Simulation summary

crystal	symmetry	case	functional	remark	result	experiment
Li2AlBS4	I-4	-	AM05	-	theoretical max. energy gap near E$_{F}$ 3.058 eV; theoretical ε(lowest unoccupied) − ε(highest occupied) 3.058 eV	-
Ba$_{2}$OFAt	C2/m	sodium-on-barium substitution (5-fold site), substitution level 1/12	HSE06	-	theoretical max. energy gap near E$_{F}$ 2.566 eV; theoretical ε(lowest unoccupied) − ε(highest occupied) 1.325 eV; cell spin magnetic moment 1 μ_B; maximum local spin moment 0.511 μ_B	-
CuBO$_{2}$	I$\bar{4}$2d	indium-on-boron substitution, substitution level 1/10	HSE06	-	theoretical max. energy gap near E$_{F}$ 1.960 eV; theoretical ε(lowest unoccupied) − ε(highest occupied) 1.960 eV	-
Pb$_{3}$Hf$_{2}$SnO$_{9}$	P3m1	nitrogen-on-oxygen substitution (site 2 of 3), substitution level 1/18	DD-r²SCANH	doubtful	theoretical max. energy gap near E$_{F}$ 1.604 eV	-
In$_{2}$B$_{5}$N$_{7}$	Cm	silicon-on-boron substitution (site 4 of 5), substitution level 1/15	PBE0-1/3	-	theoretical max. energy gap near E$_{F}$ 1.612 eV; theoretical ε(lowest unoccupied) − ε(highest occupied) 1.612 eV; maximum local spin moment 0.115 μ_B	-
In$_{3}$Al$_{3}$P$_{5}$Sb	Cm	neutral aluminum monovacancy (next to 3 P and 1 Sb), supercell of 36 atoms	HSE06	-	theoretical max. energy gap near E$_{F}$ 0.736 eV; theoretical ε(lowest unoccupied) − ε(highest occupied) 0.000 eV	-
SiSe$_{2}$	P2$_{1}$/c	chromium-on-silicon substitution (site 1 of 2), substitution level 1/8	r²SCAN+rVV10	-	theoretical max. energy gap near E$_{F}$ 0.599 eV; theoretical ε(lowest unoccupied) − ε(highest occupied) 0.599 eV	undoped SiSe2 (phase not stated): band gap 2.4 eV
Ga$_{2}$Al$_{3}$P$_{4}$Sb	Imm2	sulfur-on-phosphorus substitution (site 3 of 4), substitution level 1/12	TM	-	theoretical max. energy gap near E$_{F}$ 0.635 eV; theoretical ε(lowest unoccupied) − ε(highest occupied) 0.000 eV	-
CsCuSe4	P212121	neutral Se vacancy (next to 1 Cu and 1 Se), 48-atom cell	r2SCAN	-	theoretical max. energy gap near E$_{F}$ 0.775 eV; theoretical ε(lowest unoccupied) − ε(highest occupied) 0.775 eV	-
Zn5Se4Te	Imm2	-	N12-SX	-	theoretical max. energy gap near E$_{F}$ 2.027 eV; theoretical ε(lowest unoccupied) − ε(highest occupied) 2.027 eV	-
Na2Li2HfO4	C2/m	neutral Na vacancy, 27-atom cell	DSH	-	theoretical max. energy gap near E$_{F}$ 3.697 eV; cell spin magnetic moment 1 μ_B; maximum local spin moment 0.448 μ_B	-
Cd$_{4}$SSe$_{3}$	Pm	neutral antisite selenium on the cadmium sublattice (site 5 of 8), supercell of 32 atoms	HSE06	-	theoretical max. energy gap near E$_{F}$ 1.421 eV; theoretical ε(lowest unoccupied) − ε(highest occupied) 1.421 eV	-